## vapor-phase oxidative addition (OA) step Ir(CH<sub>2</sub>CHCH<sub>2</sub>)(CO)<sub>2</sub> + CH<sub>3</sub>CH<sub>2</sub>I → Ir(CH<sub>2</sub>CHCH<sub>2</sub>)(C<sub>2</sub>H<sub>5</sub>)I(CO)<sub>2</sub>
ωB97M-V//ωB97X-D3(BJ) results
remark: this method missed its lab check on transition metals' reaction enthalpies; the path may end in a higher isomer of the product
enthalpy change of the reaction at 298 K: -91.8 kJ/mol
reaction Gibbs energy Δ<sub>r</sub>G at 100 °C and 1 bar: -20.8 kJ/mol
reaction Gibbs energy Δ<sub>r</sub>G at 200 °C and 1 bar: -1.5 kJ/mol
reaction Gibbs energy Δ<sub>r</sub>G at 300 °C and 1 bar: 17.7 kJ/mol
reaction Gibbs energy Δ<sub>r</sub>G at 400 °C and 1 bar: 36.7 kJ/mol

## a-GeS<sub>2</sub>, reaction Ge-S + HBr → Ge-Br + H-S of one molecule with one Ge-S bond, min. found across such bonds
rev-vdW-DF2 on r2SCAN+rVV10 geometries results
remark: barely checked against measurements; a learned potential made the glass; probably about 0.2 eV too low, to judge by coupled cluster on molecules; the molecule may have easier ways to react
energy of the transition state with respect to the separated reactants (free molecule and glass): -0.16 eV

## cubic ruthenium monosilicide (Pm-3m), hydrostatic tensile loading
r2SCAN results
remark: past the first instability in r2SCAN
stress under hydrostatic tension at 6% mean linear strain: 32.0 GPa
stress under hydrostatic tension at 8% mean linear strain: 36.8 GPa
stress under hydrostatic tension at 10% mean linear strain: 39.6 GPa
stress under hydrostatic tension at 12% mean linear strain: 41.0 GPa
stress under hydrostatic tension at 14% mean linear strain: 41.4 GPa
stress under hydrostatic tension at 16% mean linear strain: 41.1 GPa

## the reaction MoO(OH)Cl2* + H* → MoOCl2* + H2O* on Mo/Si-terminated tetragonal MoSi2(110)
r2SCAN+rVV10//rev-vdW-DF2 results
remark: this method puts whole depositions too far uphill
reaction energy with each species adsorbed separately: 0.32 eV

## H<sub>3</sub>PO<sub>4</sub>-promoted Si–N hydrolysis of the silicon nitride model cluster SiF<sub>3</sub>-NHSiF<sub>3</sub> in water, associative pathway, 3 additional explicit waters, etchant concentration 1 mol/L
ωB97M-V/C-PCM//B3LYP-D4 results
remark: this method missed its lab check; no saddle was found, so a constrained structure stands in for it
G<sub>rel</sub> of the 1st TS (forming Si–O bond, 25 °C, zero at separated reactants): 34.3 kJ/mol

## amorphous InGaO_x (In/Ga = 1/2), O atom (bonded to 1 In and 2 Ga; 3.64 Å from the defect) at an O vacancy (charge +2; the missing O was bonded to 1 In and 2 Ga; nearest metals Ga at 1.7 Å, Ga at 2.0 Å, In at 2.5 Å, Ga at 3.0 Å and Ga at 3.0 Å)
LAK on r2SCAN geometries results
remark: such values missed their lab check; a learned potential made the glass
¹⁷O quadrupole coupling constant (C_Q): 4.34 MHz

## tetragonal Al<sub>2</sub>AsSb (P-4m2), hydrogen atom occupying an antimony lattice site (H<sub>Sb</sub>), ordered alloy
HSE06 results
remark: a charge may not be stable; spin-orbit coupling matters here, and is left out
(2+/0) transition level above the valence band: 0.26 eV
(2+/0) transition level below the conduction band: 1.08 eV

## rock-salt magnesium oxide, rhenium atom occupying a magnesium lattice site (Re<sub>Mg</sub>), total magnetic moment 3 μB for q = +2 and 2 μB for q = +1
DD-r2SCAN results
remark: such values missed their lab check
PL FWHM (0 K, hole capture, initial charge +1): 0.76 eV

## breakdown of surface-bound CH<sub>3</sub>NC(CH<sub>3</sub>)NCH<sub>2</sub> to adsorbed CH<sub>3</sub>NC(CH<sub>3</sub>)N and CH<sub>2</sub> fragments on (010)-oriented ScSi (Sc/Si surface termination, unit cell edges c < a < b)
harmonic transition-state theory on RPBE//rev-vdW-DF2 results
log₁₀ of the forward rate constant k<sub>f</sub> (s⁻¹) at 200 °C: 0.7
log₁₀ of the forward rate constant k<sub>f</sub> (s⁻¹) at 300 °C: 3.0
log₁₀ of the forward rate constant k<sub>f</sub> (s⁻¹) at 400 °C: 4.7
log10 of the reverse reaction rate per site in s⁻¹ at unit coverages and 300 °C: -0.4
log10 of the probability of reaction per surface impingement from the gas at 300 °C: 0.0

## clean Pt(111) single-crystal surface, ordered monolayer of the phosphonic acid C4H11O3P (R-PO(OH)2 → RPO3* + H2, R = butyl), coverage 5 molecules nm⁻², 1 per surface cell
rev-vdW-DF2 results
remark: this kind of calculation missed its lab check
z<sub>max</sub>(molecules) − z<sub>max</sub>(uncoated surface), excluding H atoms: 7.2 Å

## amorphous InZnO_x (In/Zn = 1/3), Zn atom (bonded to 3 O; to 4 O without the defect; 3.04 Å from the defect) at interstitial H (charge -1; as a hydroxyl; nearest metals Zn at 2.4 Å, Zn at 2.9 Å, In at 2.9 Å, Zn at 2.9 Å and In at 3.0 Å)
r2SCAN results
remark: such values missed their lab check; a learned potential made the glass; it may ionize in a larger cell; metals trap two of the electrons, and in HSE06 such forms are almost never as stable as charge +1; includes a lasting rearrangement of the glass
zinc-67 quadrupolar coupling C_Q: 52.3 MHz
asymmetry η<sub>Q</sub> of the quadrupole coupling tensor: 0.24

## gas-phase adduct of Al(CH<sub>3</sub>O)(CH<sub>3</sub>)<sub>2</sub> with CH<sub>3</sub>OH preceding protonolysis to Al(CH<sub>3</sub>O)<sub>2</sub>(CH<sub>3</sub>) and CH<sub>4</sub>, spin multiplicity 1
ωB97M-V//ωB97X-D3(BJ) results
remark: not checked against measurements
H(298 K) − ΣH(free reactants, 298 K): -82.6 kJ/mol

## amorphous 4:1:1 indium-gallium-zinc oxide, Zn atom (bonded to 4 O; 3.93 Å from the defect) at interstitial H (charge +1; as a hydroxyl; nearest metals In at 2.5 Å, In at 2.5 Å, In at 2.8 Å, In at 3.0 Å and In at 3.3 Å)
HSE06 on r2SCAN geometries results
remark: such values missed their lab check; a learned potential made the glass
zinc-67 quadrupolar coupling C_Q: 25.0 MHz

## cubic diamond (carbon), magnesium–boron defect pair (Mg<sub>C</sub>–B<sub>C</sub>), charge +1, spin 1, about C3v symmetry, nucleus: C with 4 C at 1.50 to 1.56 Å, 1.5 Å from the atom with the most spin, mean of 6 alike
r2SCAN on HSE06 geometries results
integrated spin magnetization in the atom's Voronoi volume: 0.011 electrons

## cuprite copper(I) oxide, silver at an interstitial site (Ag<sub>i</sub>)
r2SCAN results
nearest-neighbor Ag-Cu distance (charge state +1): 2.44 Å

## diamond cubic Si (Fd-3m), N on Si's site next to Se on Si's site, charge 0, spin 1/2, about C3v symmetry, nucleus: Si with 4 Si at 2.35 to 2.37 Å, 3.75 Å from the atom with the most spin, mean of 6 alike
DD-PBE0 on HSE06 geometries results
remark: the cell is far too small for this state; sensitive to the k-mesh; the isotropic part lacks core polarization
isotropic hyperfine interaction with the ²⁹Si nucleus: -13.1 MHz
²⁹Si anisotropic hyperfine parameter b (with A∥ = a + 2b): -0.56 MHz